First-principles data

GePb2Si2C4Sn [P1], -1% uniaxial deformation along [001] | PET-MAD-S 1.6 (machine-learned potential) | strain energy E_s: 0.991 meV/atom | uniaxial stress (tension positive): -1.956 GPa